DFT results

formula & space group & theory & result \\
\hline
monoclinic TiVO$_4$ & Cm, monoclinic & HSE06 & ε$_∞$ 5.42; n 2.33; linear birefringence 0.274; below-bandgap Fresnel reflectance 0.159; electronic polarisability 9.64 Å³ per formula unit \\
cubic potassium thioarsenite & P2$_1$3, cubic & r2SCAN and r2SCAN+rVV10 & ε$_∞$ 3.48; ionic permittivity 4.31; n 1.86; linear birefringence 0.000; below-bandgap Fresnel reflectance 0.091; electronic polarisability 21.7 Å³ per formula unit \\
rhombohedral Ba$_3$CaPdO$_6$ & R$\bar{3}$c, rhombohedral & r2SCAN & ε$_∞$ 4.79; ionic permittivity 9.59; n 2.19; linear birefringence 0.045; below-bandgap Fresnel reflectance 0.139; electronic polarisability 23.6 Å³ per formula unit \\
AgGa5Se4S4 & P-42m & HSE06 & ε$_∞$ 5.92; n 2.43; linear birefringence 0.026; below-bandgap Fresnel reflectance 0.174; electronic polarisability 48.8 Å³ per formula unit \\